First-principles data

compound; space group; system; functional; remark; result
Ti₂Ag; I4/mmm; ε_[100] = -1%, uniaxial; LDA; -; "electronic density of states near the Fermi level (within about 0.2 eV) 0.821 states/eV per atom; mean Fermi velocity ⟨v_F⟩ 3.154 10⁵ m/s; strain-induced change in total energy 0.731 meV per atom; uniaxial stress (+ tensile, − compressive) -1.216 GPa"
Au₂CuSn; R3m; -1.5% equibiaxial strain in (101̄0); SG4; -; "electronic density of states near the Fermi level (within about 0.2 eV) 0.340 states/eV per atom; mean Fermi velocity ⟨v_F⟩ 9.602 10⁵ m/s; avg. in-plane stress (+ = tension) -0.400 GPa"
VMoN; P31m; -; PBEsol; -; electronic density of states near the Fermi level (within about 0.2 eV) 0.773 states/eV per atom
InZrAg; P6₃/mmc; in the unit cell of MgZrAg; BLYP; -; electronic density of states near the Fermi level (within about 0.2 eV) 0.807 states/eV per atom
AgMgSn; I4mm; -; LDA; doubtful; "electronic density of states near the Fermi level (within about 0.2 eV) 0.347 states/eV per atom; mean Fermi velocity ⟨v_F⟩ 10.65 10⁵ m/s"
HfWSe₂Te₂; P6̄m2; in the unit cell of VWSe₂Te₂; rVV10+SOC; -; electronic density of states near the Fermi level (within about 0.2 eV) 0.625 states/eV per atom
Ta₃CuAl₂; Pm; -; HSE12+SOC; -; electronic density of states near the Fermi level (within about 0.2 eV) 0.403 states/eV per atom
CoPdAgIn; Pmmm; under +4.5% shear between [001] and [010]; r2SCAN; -; "electronic density of states near the Fermi level (within about 0.2 eV) 0.378 states/eV per atom; mean Fermi velocity ⟨v_F⟩ 6.052 10⁵ m/s; spin polarisation in the vicinity of the Fermi level -7.70 %; maximum local spin moment 1.924 μB; strain-induced change in total energy 4.808 meV per atom; shear stress 2.244 GPa"
ZrTaMoSi₆; P2; -; PBEsol; -; "electronic density of states near the Fermi level (within about 0.2 eV) 0.288 states/eV per atom; G_H 140.9 GPa; modulus of elasticity (Hill average) 335.9 GPa; ν_VRH 0.192; longitudinal wave velocity of the polycrystalline aggregate 7.363 km s⁻¹; S-wave velocity of the polycrystalline material 4.544 km s⁻¹"
Ti₃Rh₂Pt; P4/mmm; in the unit cell of Sc₃Rh₂Pt; HSE06; -; electronic density of states near the Fermi level (within about 0.2 eV) 1.109 states/eV per atom
Hf2VRu; P4/mmm; -; HSE06; not the ground state; "electronic density of states near the Fermi level (within about 0.2 eV) 0.316 states/eV per atom; spin polarisation in the vicinity of the Fermi level -67.09 %; maximum local spin moment 2.401 μB"
TiCo2Al2; I4/mmm; at 4 GPa; HSE06; doubtful: it relaxed to a cell whose proportions differ from the given one's by over 8%; "electronic density of states near the Fermi level (within about 0.2 eV) 0.434 states/eV per atom; spin polarisation in the vicinity of the Fermi level -19.27 %; maximum local spin moment 1.834 μB"